First-principles data

Crystal	Symmetry	Theory	Result
SrV2F12	P-4m2	r2SCAN+rVV10	electron mass m* in the basal (ab) plane 4.6 m_e
K2SrZn2O4	C2/m	r2SCAN meta-GGA	electron effective mass along a direction 21° from the reciprocal axis c* 0.33 m_e; conduction-band effective mass along the [10−1] axis 0.52 m_e; b-axis electron effective mass 0.53 m_e
Pb5Ga3F19 (lead gallium fluoride)	I4cm, No. 108	r2SCAN meta-GGA	electron mass m* in the basal (ab) plane 1.6 m_e; electron effective mass along [001] 1.1 m_e
RaCuSi2O6	I4/mmm	r2SCAN meta-GGA	electron mass m* in the basal (ab) plane 36 m_e
Pm3MgAlS7 (promethium magnesium aluminum sulfide)	P6_3, No. 173	r2SCAN meta-GGA	electron mass m* in the basal (ab) plane 3.1 m_e; electron effective mass along [001] 0.98 m_e
LiNiPdO4	Imma	r2SCAN+U	me*[100] 1.5 m_e; b-axis electron effective mass 3.6 m_e; electron effective mass along [001] 6.9 m_e
C14H10F3NO	P-1	r2SCAN+rVV10	electron effective mass along a direction 3° from [100] 2.4 m_e; electron effective mass along a direction 10° from the reciprocal axis c* 13 m_e
AgScP2Se6	P-31c, No. 163	r2SCAN+rVV10	electron mass m* in the basal (ab) plane 2.1 m_e; electron effective mass along [001] 6.2 m_e
CeFe(PO4)2	P-3, No. 147	r2SCAN+U	electron mass m* in the basal (ab) plane 8.4 m_e
Li2Ti2(PO4)3	Pbcn, No. 60	r2SCAN+U	electron effective mass along [001] 8.3 m_e; b-axis electron effective mass 14 m_e; me*[100] 28 m_e
Na4CuPoO6	C2/c	r2SCAN meta-GGA	electron effective mass at 6° from [101] 0.56 m_e; electron effective mass along a direction 23° from [100] 0.85 m_e; b-axis electron effective mass 0.92 m_e
MgScGaS4 (magnesium scandium gallium sulfide)	Imma, No. 74	r2SCAN meta-GGA	me*[100] 0.23 m_e; electron effective mass along [001] 0.28 m_e; b-axis electron effective mass 0.35 m_e
YGaO3 (yttrium gallium oxide)	R-3c, No. 167	r2SCAN meta-GGA	electron mass m* in the basal (ab) plane 0.66 m_e; electron effective mass along [001] 0.40 m_e
C9H13N5O5	P2_1, No. 4	r2SCAN+rVV10	b-axis electron effective mass 20 m_e; electron effective mass along a direction 12° from the reciprocal axis c* 24 m_e
PbMgHgF6	P-31c	r2SCAN meta-GGA	electron mass m* in the basal (ab) plane 0.80 m_e; electron effective mass along [001] 1.2 m_e
K3AuSe2 (potassium gold selenide)	R-3c, No. 167	r2SCAN+rVV10	electron mass m* in the basal (ab) plane 0.89 m_e; electron effective mass along [001] 0.21 m_e
EuPdF6	R-3	r2SCAN meta-GGA	electron mass m* in the basal (ab) plane 3.5 m_e; electron effective mass along [001] 2.6 m_e
Ba3B6O11F2	P2_1, No. 4	r2SCAN meta-GGA	electron effective mass along a direction 18° from [001] 0.62 m_e; b-axis electron effective mass 0.75 m_e; effective mass of electrons at an angle of 18° to the normal of the (100) plane 0.80 m_e
CsNa(ClO3)2	C2/c, No. 15	r2SCAN meta-GGA	effective mass of electrons at an angle of 4° to the normal of the (100) plane 1.8 m_e; b-axis electron effective mass 2.1 m_e; electron effective mass along a direction 4° from [001] 3.0 m_e
(C10H6)(C8H4N2)	P-1, No. 2	r2SCAN+rVV10	electron effective mass at 12° from [101] 3.4 m_e; electron effective mass at 12° from [110] 4.1 m_e; electron effective mass at 11° from [011] 49 m_e
Na3Tm2BiSe6 (sodium thulium bismuth selenide)	C2/m, No. 12	r2SCAN+rVV10	electron effective mass at 7° from [101] 0.61 m_e; b-axis electron effective mass 0.71 m_e; electron effective mass at 8° from [10−1] 1.0 m_e
YAg2IO6	R-3, No. 148	r2SCAN meta-GGA	electron mass m* in the basal (ab) plane 0.36 m_e; electron effective mass along [001] 0.38 m_e
InGeIrO6	P-31c, No. 163	r2SCAN meta-GGA	electron mass m* in the basal (ab) plane 0.88 m_e; electron effective mass along [001] 41 m_e
K2Bi2O5 (potassium bismuth oxide)	P1, No. 1	r2SCAN meta-GGA	effective mass of electrons at an angle of 16° to the normal of the (100) plane 1.2 m_e; conduction-band effective mass at 17° to the b direction 2.0 m_e; electron effective mass along a direction 12° from the reciprocal axis c* 4.4 m_e